Formula  Symmetry  Functional  Crystallographic density D_x [g/cc]  Energy relative to competing phases [meV/atom]  Crystal binding energy relative to isolated atoms [eV/atom]  Total DOS at the Fermi energy [per eV per atom]
orthorhombic LuNi intermetallic  Cmcm  DFT (r2SCAN)  10.48  -45  4.91  0.63